Calculated properties

* trigonal WMo₃S₇Se [P3m1]: rVV10 isotropic shear modulus μ (Hill approximation) 35.94 GPa, isotropic Young's modulus in the Voigt–Reuss–Hill (VRH) scheme 89.12 GPa, c11 205.1 GPa, c12 52.42 GPa, c13 13.13 GPa
* rhombohedral Ca₄NiSe₆ [R3̄c]: r2SCAN meta-GGA isotropic shear modulus μ (Hill approximation) 15.52 GPa, isotropic Young's modulus in the Voigt–Reuss–Hill (VRH) scheme 40.31 GPa, c11 61.52 GPa, c12 25.59 GPa, c13 14.27 GPa
* tetragonal Rb₂TeCl₄I₂ [I4/m], at the lattice parameters of Cs₂TeCl₄I₂: PET-OMat-S (machine-learned potential) isotropic shear modulus μ (Hill approximation) 2.61 GPa, isotropic Young's modulus in the Voigt–Reuss–Hill (VRH) scheme 6.17 GPa, c11 6.24 GPa, c12 0.44 GPa, c13 2.08 GPa, c33 8.61 GPa
* VRe2 [Fd-3m]: MACE-MPA-0 (machine-learned potential) isotropic shear modulus μ (Hill approximation) 112.5 GPa, isotropic Young's modulus in the Voigt–Reuss–Hill (VRH) scheme 299.1 GPa, c11 409.7 GPa, c12 232.7 GPa, c44 132.1 GPa, Poisson's ratio (Voigt–Reuss–Hill average) 0.329
* Zr3VCN3 [P4/mmm]: MACE-MPA-0 (machine-learned potential) (remark: not the ground state) isotropic shear modulus μ (Hill approximation) 144.5 GPa, isotropic Young's modulus in the Voigt–Reuss–Hill (VRH) scheme 361.9 GPa, c11 476.5 GPa, c12 113.0 GPa, c13 126.8 GPa, c33 504.9 GPa
* rhombohedral MoCo₃Si₄ [R3]: GFN1-xTB (tight binding) isotropic shear modulus μ (Hill approximation) 22.23 GPa, isotropic Young's modulus in the Voigt–Reuss–Hill (VRH) scheme 63.36 GPa, c11 185.4 GPa, c12 136.9 GPa, c13 115.7 GPa, c33 172.1 GPa
* tetragonal CrMnCu₆ [P4/mmm]: PET-OMat-S (machine-learned potential) (remark: not the ground state) isotropic shear modulus μ (Hill approximation) 40.81 GPa, isotropic Young's modulus in the Voigt–Reuss–Hill (VRH) scheme 109.5 GPa, c11 140.9 GPa, c12 106.7 GPa, c13 100.5 GPa, c33 142.4 GPa
* tetragonal Sc₅Co₄Si [P4/mmm]: SevenNet-l3i5 (machine-learned potential) isotropic shear modulus μ (Hill approximation) 23.71 GPa, isotropic Young's modulus in the Voigt–Reuss–Hill (VRH) scheme 66.39 GPa, c11 148.2 GPa, c12 89.58 GPa, c13 94.59 GPa, c33 144.5 GPa
* cubic Ag₄InBi [F4̄3m]: r2SCAN meta-GGA (remark: doubtful) isotropic shear modulus μ (Hill approximation) 12.75 GPa, isotropic Young's modulus in the Voigt–Reuss–Hill (VRH) scheme 36.22 GPa, c11 89.15 GPa, c44 14.61 GPa, Poisson's ratio (Voigt–Reuss–Hill average) 0.420, polycrystalline P-wave velocity 3.038 km/s
* rhombohedral Li₂SiWO₆ [R3̄], 100% unlike-species pairs, R3̄ ordering: MACE-MPA-0 (machine-learned potential) isotropic shear modulus μ (Hill approximation) 24.12 GPa, isotropic Young's modulus in the Voigt–Reuss–Hill (VRH) scheme 63.19 GPa, highest phonon frequency at q = 0 for the cell used in the calculation 785.3 cm-1, total energy with respect to the R3-ordered phase -2.723 meV/atom, Poisson's ratio (Voigt–Reuss–Hill average) 0.310
* RbLiRhF6 [P312]: AM05 isotropic shear modulus μ (Hill approximation) 8.90 GPa, isotropic Young's modulus in the Voigt–Reuss–Hill (VRH) scheme 23.54 GPa, c11 38.22 GPa, c12 16.70 GPa, c13 13.81 GPa, c33 35.03 GPa
* orthorhombic EuZnGa₂ [Cmcm]: MACE-MPA-0 (machine-learned potential) isotropic shear modulus μ (Hill approximation) 25.00 GPa, isotropic Young's modulus in the Voigt–Reuss–Hill (VRH) scheme 63.91 GPa, Poisson's ratio (Voigt–Reuss–Hill average) 0.278, polycrystalline P-wave velocity 3.361 km/s, transverse elastic wave velocity in the polycrystal 1.863 km/s, elastic-constant Debye temperature TD 225.5 K
* CuAsTe3 [Cmc21]: MACE-MPA-0 (machine-learned potential) (remark: doubtful: the cell is unstable against strain in DFT) isotropic shear modulus μ (Hill approximation) 11.18 GPa, isotropic Young's modulus in the Voigt–Reuss–Hill (VRH) scheme 30.95 GPa, Poisson's ratio (Voigt–Reuss–Hill average) 0.384, polycrystalline P-wave velocity 3.151 km/s, transverse elastic wave velocity in the polycrystal 1.366 km/s, elastic-constant Debye temperature TD 149.7 K
* Zr2FeZn3 [P63/mmc]: MACE-MPA-0 (machine-learned potential) isotropic shear modulus μ (Hill approximation) 51.10 GPa, isotropic Young's modulus in the Voigt–Reuss–Hill (VRH) scheme 133.4 GPa, c11 167.6 GPa, c12 93.85 GPa, c13 76.94 GPa, c33 197.0 GPa
* CaSbAsO6 [P-31m]: MACE-MPA-0 (machine-learned potential) isotropic shear modulus μ (Hill approximation) 55.95 GPa, isotropic Young's modulus in the Voigt–Reuss–Hill (VRH) scheme 143.2 GPa, c11 252.8 GPa, c12 110.1 GPa, c13 49.94 GPa, c33 128.3 GPa
* Zn3CuSe4 [P-43m]: r2SCAN meta-GGA isotropic shear modulus μ (Hill approximation) 21.55 GPa, isotropic Young's modulus in the Voigt–Reuss–Hill (VRH) scheme 58.38 GPa, c11 83.50 GPa, c12 58.73 GPa, c44 31.21 GPa, Poisson's ratio (Voigt–Reuss–Hill average) 0.355